K2TaSbO6 (space group P4/mmm), +1% uniaxial strain along [110]
functional: r2SCAN
cell parameter a: 3.998 Å
c-axis length: 7.926 Å
D_calc: 6.252 g/cm3
⟨d_NN⟩: 2.152 Å
d_min(O–first shell): 1.976 Å
d_max from O to its first coordination shell: 1.999 Å